formula; space group; system; functional; remark; result
amorphous phase of In-Ga-Zn-O with 2:1:3 cation stoichiometry; -; Ga atom (bonded to 4 O at 1.82 to 1.90 Å), defect-free, melt-quenched sample 4; r2SCAN; "such values missed their lab check; a learned potential made the glass; the sign means little, as η is near 1"; "⁷¹Ga quadrupole coupling constant (C_Q) 14.0 MHz; EFG asymmetry parameter η 0.92"
Sb-doped anatase TiO2 (4 Sb on Ti sites and 1 Ti vacancy per 16 formula units); -; lowest-energy config. found, stress σ = 0, s.g. P1, ideal anatase axes a ≤ b; LDA; "not checked against measurements; includes local shifts around the defects"; "polar displacement parallel to a averaged over titanium sites 0.009 angstrom; avg. Ti polar shift ∥ b 0.007 angstrom; average polar displacement of Ti along c 0.000 angstrom; formal-charge ionic polarization 1.5 μC/cm2"
solid Y(thd)3(bipy); -; P-1 molecular solid, 2 f.u. in each primitive cell, hypothetical packing borrowed from the analogous dysprosium compound; r²SCAN+rVV10//rev-vdW-DF2; the same calculation in rev-vdW-DF2 missed its lab check on differences between like compounds; "static sublimation energy without vibrational contributions 215.3 kJ mol⁻¹; subl. enthalpy (298 K) 211.0 kJ mol⁻¹"
argutite (GeO2); -; Al(Ge)–Al(Ge), charge -1, spin 1/2, about Cs symmetry, nucleus: Al with 6 O at 1.84 to 2.01 Å, part of the defect, 2.01 Å from the atom with the most spin; r²SCAN on HSE06 geometries; -; "e²qQ/h of ²⁷Al -3.98 MHz; Voronoi atomic spin population ρ -0.007 electrons"
W; Pm-3n; Y on W's site, the lowest of the inequivalent sites; PBEsol on r²SCAN geometries; not checked against measurements; E_sol(Y) vs. bulk Y 2.32 eV
GeAsSe; Pnna, No. 52; Pt(i); HSE06; this charge state isn't settled; "nearest-neighbour Pt–As distance, charge state +4 2.42 angstrom; nearest-neighbour Pt–As distance, charge state +2 2.38 angstrom; nearest-neighbour Pt–As distance, charge state +1 2.38 angstrom; nearest-neighbour Pt–As distance, charge state 0 2.37 angstrom; nearest-neighbour Pt–As distance, charge state -2 2.37 angstrom"
bare, unpassivated (110) GaAs; -; O atom (bonded to H and C) of intact adsorbed HCOOH, coverage 0.74 × 10¹⁴ cm⁻²; HSE06 ΔSCF on r²SCAN+rVV10 geometries; "its lab check passed, but had no case like this; less sure, as electrons probably drifted into a level that the hole pulls down"; binding energy Eb of the oxygen 1s level with respect to the vacuum level of the surface without adsorbates (calibrated to one measured line) 539.19 eV
clean β-Mo2N(001) slab; -; ordered monolayer of the thiol C18H38S (R-SH → RS* + ½ H2, R = octadecyl), coverage 3.69 molecules nm⁻², 2 per surface cell; rev-vdW-DF2; "this kind of calculation missed its lab check; r2SCAN+rVV10's magnetism here may be an artefact"; film thickness from the topmost atom of the uncoated substrate to the topmost atom of the monolayer, ignoring hydrogen 16.4 angstrom
ZrSiO4; I41/amd; F on O's site next to F on O's site, charge +1, spin 1/2, about C2 symmetry, nucleus: Zr with 6 O at 2.14 to 2.33 Å and 2 F at 2.32 Å, with the most spin; HSE06; "hardly checked against measurements for such a metal; this charge is never the stable one; much of the isotropic part may be the PAW potential's error; the isotropic part is numerically unsure by about 3 MHz; the orbital term is left out, and may be large; the isotropic part lacks core polarization"; "smallest-magnitude principal value of the ⁹¹Zr hyperfine tensor 134 MHz; ⁹¹Zr hyperfine interaction tensor eigenvalue of second-largest magnitude 147 MHz; ⁹¹Zr principal hyperfine coupling constant of largest magnitude 222 MHz"
model 3 of the (Si2O)≡Si• dangling bond near the Si(001)/SiO2 interface; -; 0.7 Å into the Si from interface 2, total charge 0, reaction: Si• + H2 → Si-H + H; LC-ωPBE; "one path at one site in one model; the same calculation in HSE06 missed its lab check"; reaction energy referenced to isolated reactants, with the products fully separated 1.09 eV
amorphous In-Ga mixed oxide with a molar In-to-Ga ratio of 1:2; -; "In atom (bonded to 5 O and 1 H; to 6 O without the defect; 1.92 Å from the defect) at an O vacancy holding two H (charge 0; as two H on metals; the missing O was bonded to 1 In and 2 Ga; nearest metals Ga at 2.0 Å, Ga at 2.2 Å, In at 2.3 Å, Ga at 2.8 Å and Ga at 3.5 Å)"; LAK on r²SCAN geometries; "such values missed their lab check, which had only other elements; a learned potential made the glass; the sign means little, as η is near 1"; quadrupole coupling constant C_Q of ¹¹⁵In -179 MHz
4H-SiC(11-20)/SiO2 interface structure; -; "C atom (bonded to 1 C at 1.56 Å and 3 Si at 1.92 to 1.95 Å; 1.7 Å from the defect's centre; 2.4 Å into the 4H-SiC from the interface) at a Si vacancy (charge +1; spin moment 1 μB; 3.8 Å into the 4H-SiC from the interface) in a stack"; PBEsol ΔSCF on HSE06 geometries; "atoms' shifts narrowly missed their lab check; one small model of the interface; the mean of any spin-split line; atoms move off their sites"; C 1s chemical shift relative to the same atom in the absence of the defect 1.00 eV